crystal	theory	Hirshfeld charge on the less positive Si at the reaction site in the product [e]	Hirshfeld charge on the more positive Si at the reaction site in the product [e]
insertion SiBr₄(g) + SiF₂(g) → SiBr₃SiBrF₂(g)	ωB97X-D3(BJ)	0.19	0.37